First-principles data

AlGa₂In₂N₅ in R3m, rhombohedral; revPBE0; calculated band gap 2.28 eV
La₄O in Pm-3m, cubic, -2.4% biaxial strain in the (110) plane, other dimensions held; GGA-PBEsol (remark: without LO-TO splitting); highest zone-center phonon 333 cm⁻¹
AlBaGaSe₄ in P4/nbm, tetragonal, +0.75% biaxial strain in the (001) plane; HSE06 hybrid DFT; lattice constant a 8.180 Å; lattice constant c 6.223 Å; density 4.385 g/cm³; mean distance to the nearest neighbour 2.551 Å; shortest distance from Al to its first shell of neighbours 2.398 Å; longest distance from Al to its first shell of neighbours 2.398 Å
Ba₃O₆Rh in C2/m, monoclinic; GGA-PBEsol (remark: not the ground state); lowest optical phonon at the zone centre (negative if imaginary) 69.69 cm⁻¹
PtTi in P2₁/m, monoclinic; DFT-LDA (remark: doubtful: it includes the strain energy of another functional's geometry); formation energy -0.98 eV per atom
BiGaInP in P3m1, trigonal; HSE06 hybrid DFT; formation energy -0.16 eV per atom
AuBa₂La in P4/mmm, tetragonal; BEEF-vdW; density of states within about 0.2 eV of the Fermi level 1.615 states/eV per atom; mean Fermi velocity 2.662 10⁵ m/s
Hg₂S₃Se₂Zn₃ in R3m, rhombohedral; Stillinger-Weber (force field); volume 22.9 Å³ per atom
MgO₄Y₂ in Imma, orthorhombic; GGA-PBEsol; calculated smallest direct gap 3.583 eV
AsAuPb in R3m, rhombohedral; HLE16 (remark: doubtful); mean electronic relative permittivity 12.92; long-wavelength refractive index (mean over directions) 3.595
rhombohedral InSe; r2SCANh; calculated band gap 1.22 eV; vs observed: band gap 1.25 eV (γ, single crystal, 298 K, PL peak energy, exfoliated multilayer flake about 20 nm thick, photoluminescence)
Ba₃O₇Ti₂ in Fmm2, orthorhombic, at 2.5 GPa; GGA-PBEsol (remark: without LO-TO splitting); highest zone-center phonon 622 cm⁻¹
Si3C in P31m; PET-OMAD-S (machine-learned potential); formation energy 0.06 eV per atom
GaN₄Sc₃ in Cmmm, orthorhombic, -1% biaxial strain in the (010) plane; GGA-PBEsol; volume 10.6 Å³ per atom
CrNi₃P₃Pd₂ in Amm2, orthorhombic; GGA-PBEsol; magnetic moment 0.16 μB per atom
C₃GeSi₄ in Pmm2, orthorhombic, +2% biaxial strain in the (001) plane; r2SCAN+SOC (remark: doubtful); energy relative to the unstrained cell 8.951 meV/atom